First-principles data

Crystal & Space group & System & Theory & Surface energy γ [J/m^2] \\
\hline
LiNbO3-type zinc metatitanate & R3c & (11-20) slab & r2SCAN meta-GGA & 1.35 \\
Sb4Te7 & R-3m & (0001) surface & r2SCAN+D4 & 0.16 \\